Within r2SCAN, MnFePtPd (space group Pmmm) is found to have a net magnetization of 0.00 Bohr magnetons per atom.
rhombohedral Mn₂SbBr (space group R3m) was studied in LDA, where its net magnetization equals 0.02 Bohr magnetons per atom.
orthorhombic TiTaO₄ (space group Cmmm) was studied in LAK, where its net magnetization equals 0.14 Bohr magnetons per atom.
monoclinic CoHfTa₂O₈ (space group P2) was studied in PBE+U, where its net magnetization equals 0.25 Bohr magnetons per atom.